compound  system  functional  remark  result
Si dangling bond (backed by two Si and one O) near the interface of SiO2 on Si(001) (model 3)  0.7 Å into the Si from interface 2, total charge 0, reaction: Si• + H2 → Si-H + H  HISS  one path at one site in one model; the released atom ends up bonded, not free; the same calculation in HSE06 missed its lab check  energy of the initial state relative to the neutral dangling bond alone and H2 in the gas 0.56 eV; energy of the transition state relative to the neutral dangling bond alone and H2 in the gas 1.18 eV; energy of the final state relative to the neutral dangling bond alone and H2 in the gas 0.56 eV; reaction energy from separated reactants to separated products 1.13 eV
carbon dangling bond back-bonded to three silicon atoms near the interface of SiO2 on the polar basal faces of 4H-SiC (model #4)  0.8 Å into the 4H-SiC from interface 2, the C face, (000-1), of 4H-SiC against SiO2, total charge 0, reaction: C• + H2 → C-H + H  HISS  one path at one site in one model; the reactants have a lower arrangement; the same calculation in HSE06 missed its lab check  energy of the initial state relative to the neutral dangling bond alone and H2 in the gas 0.86 eV